Computed values

Task: estimate the r²SCAN+rVV10 result for the reaction Hf(NMe2)4 → Hf(NMe2)3* + NMe2* (Hf(NMe2)4 = tetrakis(dimethylamido)hafnium) at a full inhibitor layer of methoxytrimethylsilane (bound by SiMe3(OMe) → SiC4H11O* + ½ H2; 2.7 per nm²) on bare W(110) (1.48 nm² cell) (remark: the inhibitors move aside, over an unknown barrier).
Answer: partial charge of the reacting W atom at the transition state from Bader analysis 0.32 e, partial charge of the reacting Hf atom at the transition state from Bader analysis 2.40 e and partial charge of the reacting N atom at the transition state from Bader analysis -1.18 e